First-principles data

- As3KZn4 (space group P4/mmm): B1WC computed E_gap 0.83 eV